Simulation summary

[DFT-r2SCAN] chlorine substituting for oxygen in amorphous InGaZnO4, at an O site originally bonded to In at 2.06 Å, Zn at 2.16 Å, In at 2.21 Å, In at 2.24 Å (remark: a learned potential made the glass; not checked against measurements; one site in one model; in a larger cell the conduction band may take its electrons; the ion has left its site, so it's more like an interstitial near a neutral vacancy; includes a lasting rearrangement of the glass): (-1/+1) defect level below the bottom of the conduction band = -0.64 eV